With HSE06, we obtain for Ca4H6BrCl [C2/m] (+3% [010] uniaxial strain) a calculated bandgap of 2.6 eV.
With r²SCAN, we obtain for Y3ScIn4O12 [Pm] a calculated bandgap of 3.4 eV.
Calculations on ZrTiSi3 [Cmmm] with HSE03 yield a calculated bandgap of 0.0 eV.
With evGW@r²SCAN, we obtain for wolframite indium niobate (+0.5% [010] uniaxial strain) a calculated bandgap of 5.4 eV.
Calculations on GaB4As3PSb [P1] ((100)-plane biaxial strain: +2%, cell clamped out of plane) with LAK yield a calculated bandgap of 1.4 eV.
With PBEsol, we obtain for PbGe2Se3 [P21/m] (on the lattice of PbSn2Se3) a calculated bandgap of 0.2 eV.
Calculations on NiAs-type ScTe [P63/mmc] (-1.5% biaxial strain in the (10-10) plane, other dimensions held) with r²SCAN yield a calculated bandgap of 0.0 eV.
With HSE06+D3, we obtain for CIN [R3m] a calculated bandgap of 5.8 eV.
Calculations on B2S2O9 [C2] (biaxial ε∥ = +0.5%, (001) plane) with r²SCAN+rVV10 yield a calculated bandgap of 7.9 eV.
With optB88-vdW, we obtain for Ti4CN [Cmmm] a calculated bandgap of 0.0 eV.
With HSE06, we obtain for PdZn [Pmmn] a calculated bandgap of 0.0 eV.
Calculations on ordered Mg0.5Hg0.5S [Cm] ((001)-plane biaxial strain: +2%, cell clamped out of plane) with r²SCANh yield a calculated bandgap of 1.9 eV.
With AM05, we obtain for VMn2Ge [P4/mmm] (biaxial ε∥ = -1.2%, (100) plane) a calculated bandgap of 0.0 eV.
With HSE06, we obtain for NiWSe4 [P2/c] (-1.5% [100] uniaxial strain) a calculated bandgap of 0.0 eV.
Calculations on TiBi [P213] with HSE06 yield a calculated bandgap of 0.0 eV.
With HSE06, we obtain for Ca4Cu3Zn [Pmm2] a calculated bandgap of 0.0 eV.
With HSE06, we obtain for K2Mg2SbBi [Pmma] a calculated bandgap of 1.4 eV.
With HSE06, we obtain for HfWSe4 [P2/m] (+0.75% biaxial strain in the (001) plane) a calculated bandgap of 0.0 eV.
Calculations on AcAuTeO6 [P312] with N12-SX (remark: doubtful: a missing or small moment may come from starting with too little spin, or none) yield a calculated bandgap of 0.0 eV.
Calculations on tetragonal rutile vanadium dioxide (+1.5% [110] uniaxial strain) with HSEsol yield a calculated bandgap of 0.0 eV. In experiments on unstrained VO2 (phase not stated), the band gap is 0.6 eV (insulating phase).
Calculations on CoPtPdSi3 [P4mm] (at 20 GPa) with PBEsol yield a calculated bandgap of 0.0 eV.
With r²SCAN, we obtain for Ge3Si2C [Cm] (+1% biaxial strain in the (001) plane) a calculated bandgap of 0.0 eV.
Calculations on Ba2MgAg3Sn4 [P-4m2] with BEEF-vdW yield a calculated bandgap of 0.0 eV.
Calculations on Na3AsS4 (sodium thioarsenate) [I-42m] (lattice parameters set to Ag3AsS4 values) with r²SCAN yield a calculated bandgap of 2.8 eV.
Calculations on CrF6 (chromium hexafluoride) [R-3] (biaxial ε∥ = +1.5%, (11-20) plane) with r²SCAN+rVV10 yield a calculated bandgap of 1.9 eV.
With GW (G0W0 from r²SCAN), we obtain for C4H5NO3 [P212121] (at a pressure of 3 GPa) a calculated bandgap of 7.1 eV.
Calculations on Zr2ScCo3 [Immm] (lattice parameters set to Zr2ScRh3 values) with PBEsol yield a calculated bandgap of 0.0 eV.
Calculations on FePd3Pt5 [Imm2] (non-spin-polarized) with HSE06 yield a calculated bandgap of 0.0 eV.
With PBEsol, we obtain for LaCu6As2 [P4/mmm] (lattice parameters set to SrCu6As2 values) a calculated bandgap of 0.0 eV.
With HSE06, we obtain for Ni2AgS4 [P2/m] ((001)-plane biaxial strain: -2.4%, cell clamped out of plane) a calculated bandgap of 0.0 eV.
Calculations on SbGa3N2P2 [P3m1] with PBEsol yield a calculated bandgap of 0.0 eV.
Calculations on ordered CdS0.75Se0.25 [Pm] (strained +1.5% in shear between [100] and [001]) with HSE06 yield a calculated bandgap of 1.9 eV.